| formula | system | method | remark | Mo-Cl distance in the transition state (breaking bond) [Å] | magnitude of the transition state's imaginary frequency (rigid slab) [cm-1] | net Bader charge on the adsorbate in the transition state [e] |
|---|---|---|---|---|---|---|
| elementary step MoCl4* → MoCl3* + Cl* on B-covered Mo(321) with 16.2 preadsorbed B atoms per nm² | 1.11 nm² surface supercell | rev-vdW-DF2 | the search may have missed a lower arrangement of the layer | 2.97 | 76 | -1.23 |